First-principles data

r2SCAN + a Boltzmann-Landauer line model run on polycrystalline fluorite NiSi2 interconnect line with a 0.5 nm nonconducting liner, trench twice as deep as wide, 295 K, diffuse walls, grains as long as the conductor is wide (remark: not checked against measurements; some of the line model's inputs missed their lab checks; the grain boundaries' resistance may not be converged) finished: line resistance per unit length at 8 nm trench width = 7600 Ω/μm, line resistance per unit length at 10 nm trench width = 3810 Ω/μm, line resistance per unit length at 15 nm trench width = 1140 Ω/μm, line resistance per unit length at 20 nm trench width = 501 Ω/μm, line resistance per unit length at 50 nm trench width = 44.1 Ω/μm
r2SCAN + a Boltzmann-Landauer line model run on polycrystalline fcc Cu interconnect line with a 2 nm nonconducting liner, trench twice as deep as wide, 295 K, diffuse walls, grains as long as the conductor is wide (remark: not checked against measurements; some of the line model's inputs missed their lab checks; the grain boundaries' resistance may not be converged; the grain boundaries' resistance may depend on the cell) finished: line resistance per unit length at 10 nm trench width = 1080 Ω/μm, line resistance per unit length at 15 nm trench width = 239 Ω/μm, line resistance per unit length at 20 nm trench width = 92.7 Ω/μm, line resistance per unit length at 50 nm trench width = 6.74 Ω/μm
PBEsol + a Boltzmann-Landauer line model run on polycrystalline C54 TiSi2 interconnect line with a 1 nm nonconducting liner, trench twice as deep as wide, 295 K, diffuse walls, grain length three times the conductor's width (remark: not checked against measurements; some of the line model's inputs missed their lab checks) finished: line resistance per unit length at 12 nm trench width = 1140 Ω/μm
PBEsol + a Boltzmann-Landauer line model run on a polycrystalline L12 Al3Sc interconnect line with no liner, trench twice as deep as wide, 295 K, diffuse walls, grains as long as the conductor is wide (remark: not checked against measurements; some of the line model's inputs missed their lab checks; the grain boundaries' resistance may depend on the cell) finished: line resistance per unit length at 8 nm trench width = 3200 Ω/μm, line resistance per unit length at 10 nm trench width = 1700 Ω/μm, line resistance per unit length at 15 nm trench width = 548 Ω/μm, line resistance per unit length at 20 nm trench width = 250 Ω/μm, line resistance per unit length at 50 nm trench width = 23.2 Ω/μm